DFT results

At the vdW-DF-cx level, LaRu₂Si (space group #63) shows a magnetic moment of 0.00 μB per atom. According to DFT-r2SCAN, Si₃TeO₉ (space group #176) has a V/N of 14.6 Å³ per atom. According to r2SCAN+U, the (110) surface plane of Tl₃Cu₂AlMo₄O₁₆ (space group #122) (on: cation) has a CO adsorption energy (ΔE_ads) at a cationic metal or metalloid center of -1.00 eV, a H₂O adsorption energy (ΔE_ads) at a cationic metal or metalloid center of -0.49 eV and an adsorption energy difference (CO minus H₂O) at a metal or metalloid cation site of -0.51 eV. At the DFT-r2SCAN level, CsLaTa₂O₇ (space group #26) shows a density ρ of 7.17 g/cm3, an energy relative to the most stable decomposition products of -2 meV per atom and a cohesive energy Ec of 6.89 eV per atom. At the DFT-r2SCAN level, the (201) surface plane of Cu₁₅Sc₇Ir₈O₃₀ (space group #12) (remark: may be polar) shows an E_surf of 1.53 J/m². According to DFT-r2SCAN, Na₃InO₃ (space group #62) has a density ρ of 4.01 g/cm3, an energy relative to the most stable decomposition products of 100 meV per atom and a cohesive energy Ec of 3.58 eV per atom. According to DFT-r2SCAN, NaCa₅Nb₆O₁₉ (space group #4) has a V/N of 12.8 Å³ per atom. At the DFT-r2SCAN level, the (112) surface plane of Ba₂LaCu₂TaO₉ (space group #123) shows an E_surf of 1.15 J/m². At the DFT-r2SCAN level, the (112) surface of FeRuGe3 (space group P-4c2) shows an E_surf of 1.41 J/m². At the DFT-r2SCAN level, CsBa₂Mo₂ReO₁₂ (space group #15) shows a V/N of 18.0 Å³ per atom. According to DFT-r2SCAN, NaLi₁₇O₉ (space group #44) has a density ρ of 2.10 g/cm3, an energy relative to the most stable decomposition products of 29 meV per atom and a cohesive energy Ec of 3.90 eV per atom. At the DFT-r2SCAN level, Ca₃Ga₃Ge₃O₁₄ (space group #150) shows a bulk elastic modulus of 112 GPa.